Computed values

We ran GGA-PBEsol on RbSSeYb [R3m, #160] and found that its ρ_calc is 5.593 g/cm³, its avg. NN distance r_NN is 2.889 Å, its a is 4.047 Å, its c-axis length is 23.20 Å and its mean interatomic distance between rubidium and its 6 nearest neighbouring atoms is 3.328 Å.
We ran GGA-PBE on Ti5Nb [Cm] and found that its DOS near E_F (about ±0.4 eV) is 1.375 states/eV per atom.
When LaLuO6Y2 [P3m1, #156] (2/2 superlattice) is calculated with GGA-PBE, the volume per atom is 14.2 Å^3/atom.
We ran PET-OMat-S (machine-learned potential) on AsNbPTa [Pmn21, #31] (2/2 superlattice) and found that its K_0 is 181 GPa.
When Mg2S2SeTeZn2 [P1, #1] (2/2 superlattice) is calculated with PET-MAD-S 1.6 (machine-learned potential), the ΔH_f is -1.14 eV/atom.
We ran HSE on a sheet of BiSbSe3 (two layers, parallel, Se over a deeper Se) (remark: doubtful: it includes the strain energy of another functional's geometry) and found that its interlayer binding energy of the bilayer is -0.065 J/m².
When S3SeW2 [P3m1, #156] is calculated with PBE+D3(BJ), the ρ_calc is 8.353 g/cm³, the avg. NN distance r_NN is 2.430 Å, the a is 3.184 Å, the c-axis length is 12.29 Å and the mean interatomic distance between tungsten and its 6 nearest neighbouring atoms is 2.440 Å.
We ran PBE+D3(BJ) on CaH2 [Fm-3m, #225] and found that its longitudinal wave velocity of the polycrystalline aggregate is 7.103 km/s, its polycrystalline transverse sound velocity is 4.306 km/s and its Debye temperature from elastic constants is 605.6 K.